First-principles data

| Compound | Symmetry | System | measured | Theory | Remark | Calculated band-gap energy [eV] |
|---|---|---|---|---|---|---|
| sphalerite (ZnS) | - | - | band gap = 3.84 eV (β, zincblende) | GW (G0W0@PBEsol) | - | 3.3 |
| Mo3WSe3Te5 | Pm, monoclinic | under biaxial strain of -1.5% in the (001) plane | - | DFT-LDA | - | 0.0 |
| Y3CF5 | P-62m, hexagonal | pressurized to 4 GPa | - | RPBE | - | 1.1 |
| MnMgSeTe | Pmm2, orthorhombic | - | - | hybrid DFT (HSE06) | not the ground state | 2.0 |
| GaInSSe | - | nanosheet | - | DFT (PBE) | - | 1.5 |
| GaAlIn4Se3S3 | Cm, monoclinic | under biaxial strain of -1% in the (001) plane | - | HSE06@PBE | - | 2.1 |
| SnHfO4 | Cmmm, orthorhombic | pressurized to 7.5 GPa | - | GLLB-SC | - | 5.2 |
| Bi2Zn3 | Pn-3m, cubic | pressurized to 6 GPa | - | DFT (PBEsol) | - | 0.0 |
| AgKBr2 | P-3m1, trigonal | under biaxial strain of +1.5% in the (0001) plane | - | PBE+D3(BJ) | - | 2.3 |
| SrPbZr2O6 | I-42m | - | - | HSE03 | - | 4.3 |
| Bi4Ag4Se7S | R3m, rhombohedral | - | - | HSE03 | - | 0.6 |
| Ag3AsSe3 | R3c, rhombohedral | under biaxial strain of -1% in the (0001) plane | - | HSE06@PBE | - | 1.4 |
| ZnHg2Pb3Te6 | P3m1, trigonal | - | - | DFT (PBEsol) | - | 0.3 |
| AlCu2Co | R-3m, rhombohedral | - | - | DFT (PBEsol) | - | 0.0 |
| PtSnS2Se2 | - | nanosheet, uniaxially strained in-plane by +2%, normal to a shortest lattice vector | - | rev-vdW-DF2 | - | 0.9 |
| Y2Sc2AlIn3N8 | P2 | +1.5% uniaxial strain along [001] | - | B3LYP | - | 2.5 |